First-principles data

With r2SCAN+U, we obtain for BaNi(PO4)2 (space group P-3) (at 300 K) a lattice thermal conductivity within one 100 nm grain (a) of 4.4 W/(m K), a lattice thermal conductivity within one 100 nm grain (b) of 4.4 W/(m K) and a lattice thermal conductivity within one 100 nm grain (c) of 1.7 W/(m K).

With DFT-r2SCAN, we obtain for yttrium metaborate (space group Ibam) an electron Frohlich coupling of 2.98, an electron polaron binding of 244 meV, an electron polaron mass of 2.0 m_e, a hole Frohlich coupling of 5.03, a hole polaron binding of 421 meV and a mean longitudinal polar phonon of 79 meV.